Q: What does HSEsol give for Ca$_{2}$MgAg$_{3}$ (space group P$\bar{3}$m1, trigonal)?
A: The DOS near E$_{F}$ (about ±0.4 eV) is 0.427 states/eV per atom.

Q: What does HSE06 give for a (0001)-oriented surface of Pt$_{2}$AuAg$_{3}$ (space group P$\bar{3}$m1, trigonal) (21.2 Å thick) (remark: doubtful: it includes the strain energy of another functional's geometry)?
A: The surface energy σ is 0.91 J/m^2.